Simulation summary

ωB97X-D3(BJ) predicts that gaseous Mn2(CO)10⁺ (doublet, cation of: dimanganese decacarbonyl) has a separation between the manganese atoms of 2.842 Å and a shortest Mn–C distance of 1.856 Å.